DFT results

We ran r2SCAN on ZnGaON (No. 31) and found that its K$_0$ is 162 GPa.
We ran r2SCAN+rVV10 on lead sulfide (PbS) (No. 2) and found that its calculated density is 7.48 g cm⁻³, its E$_{hull}$ (compound itself excluded from the hull) is 37 meV/atom and its atomization energy per atom is 3.72 eV per atom. Experiment gives PbS (Fm-3m) a density of 7.61 g/cm³ (298 K) and a cohesive energy of 574.2 kJ/mol, or 2.976 eV per atom (298.15 K, atomisation enthalpy at 298 K).